Simulation summary

[r²SCAN+rVV10] Ca(OH)Cl (P6_3mc): net moment = 0.00 μB/atom
[r²SCAN+rVV10] NaAg3TiSe4 (P-43m): density = 4.97 g/cm³, energy above competing phases = 23 meV/atom, cohesive energy = 3.64 eV/atom
[r²SCAN] defect chalcopyrite HgGa2S4(100) surface: surface energy = 0.46 J/m2
[r²SCANh] AgCu7In8S16 (I-4): energy of formation = -0.67 eV/atom
[RPBE] GaSn2Bi(001) surface (I-42d) (remark: relaxed again to a volume 10% larger than its try's): adsorption energy of H by RPBE = 0.26 eV, adsorption energy of OH by RPBE = 0.12 eV, adsorption energy of H less that of OH by RPBE = 0.14 eV
[r²SCAN] CdZn3Se4 (P-43m): energy of formation = -0.81 eV/atom
[the study of a defect in HSE06 (with r²SCAN's lattice and size correction)] Sr6Nb2O11 (P1), La_Sr center: defect's deepest level by HSE06, from the nearer band edge = 0.77 eV, dopant donor level below the conduction-band bottom, by HSE06 = 0.77 eV
[PBEsol] Heusler Ni2NbGa(110) surface, spin-restricted: surface energy = 2.08 J/m2
[the study of a defect in HSE06 (with r²SCAN+rVV10's lattice and size correction)] Sn2O3 (R-3), As_Sn center: defect's donor level by HSE06, below the conduction-band bottom = 1.48 eV, defect's acceptor level by HSE06, above the valence-band top = 1.76 eV, defect's deepest level by HSE06, from the nearer band edge = 1.48 eV
[r²SCAN] Ba3PtGa2 (C2/c): bulk modulus = 31 GPa
[HSE06] Mg11Mn2O13 (Immm): largest atomic moment = 4.16 μB, magnetisation = 0.00 T, lead of parallel spins over the best other order = -59 meV per magnetic atom
[a hydrogen-like model (on r²SCAN+rVV10's band mass)] Ag2HgSiTe3Se (Cm), Hg_Ag center (remark: a hydrogen-like estimate): defect's donor level by DD-RSH-CAM, below the conduction-band bottom = 0.01 eV, defect's deepest level by DD-RSH-CAM, from the nearer band edge = 0.01 eV
[a hydrogen-like model (on r²SCAN's band mass)] CuCd2GaTe4 (I-4), Na_Cd center (remark: a hydrogen-like estimate): dopant acceptor level above the valence-band top = 0.04 eV, defect's deepest level, from the nearer band edge = 0.04 eV
[HSE06] LaOS (Cmce): energy of formation = -2.78 eV/atom
[r²SCAN] CsBaFe4As4 (P4/mmm): largest atomic moment = 2.94 μB, magnetisation = 0.00 T, size of the spin polarisation at Fermi level = 0.00 %, lead of parallel spins over the best other order = -282 meV per magnetic atom
[r²SCAN] Cu16Zn8CoSn7Se24S8 (P1) (remark: the magnetic order is undecided): net moment = 0.02 μB/atom
[r²SCAN] NaTi2O4 (Pnma): shear modulus = 88 GPa, Young's modulus = 222 GPa
[r²SCAN] AgCuZrTe3 (C2/m): net moment = 0.00 μB/atom
[the study of doping limits (r²SCAN+rVV10, against HSE06's band edges)] Ag2HgGeTe3S (Cm): n-type doping limit below the conduction-band bottom = 0.16 eV
[r²SCAN] ordered GdIn0.125Al0.875O3(1-10) surface (P-1): surface energy = 1.55 J/m2
[r²SCAN+rVV10] Cs2Se2 (Immm): net moment = 0.00 μB/atom
[HSE06] PdGa3(NO2)4(NO3)16 (C2): theoretical band gap = 2.63 eV
[r²SCAN] Sc2SnC MAX phase: bulk modulus = 101 GPa
[PET-MAD, on structures that it relaxed and DFT didn't] Sr2FeTaO6(11-1) surface (P2_1/c) (remark: on (11−1), next to Fe and O): barrier to splitting gaseous H2 by a learned potential, which relaxed the structures = 0.20 eV, barrier to splitting adsorbed H2 by a learned potential, which relaxed the structures = 0.38 eV, transition-state energy for splitting H2 by a learned potential, which relaxed the structures = 0.20 eV, energy of H2's fragments side by side by a learned potential, which relaxed the structures = 0.12 eV
[HSE06] AuSeO3 (P-1): net moment = 0.00 μB/atom
[r²SCAN] Sc3IrC4 (C2/m): surface energy of the lowest termination of the easiest face = 1.60 J/m²
[r²SCAN+rVV10] Rh3TlSnS2(0001) surface (R-3m): work function = 4.78 eV
[r²SCAN+U] Cu7V6O19 (P-1): volume = 10.7 Å³/atom
[HSE06] AgCd2AlO4 (Pmn2_1): theoretical band gap = 1.68 eV
[HSEsol] MgCdGe2As4 (I-4): volume = 24.3 Å³/atom
[HSE06] Al2Te4O11 (P2_1/c): theoretical band gap = 4.07 eV
[PBEsol] Sc2TiPt3(111) surface (P4/mmm): work function = 3.72 eV